First-principles data

compound  system  method  remark  isotropic C1̄3 HFC of the atom with the most spin, q = -1 [MHz]
vacant Si site near the interface of SiO₂ on 4H-SiC(11̄00)  at a depth of 2.1 Å in the 4H-SiC from interface 2, site bound to 4 C  HSE06  one site in one model; this method missed its lab check  50.9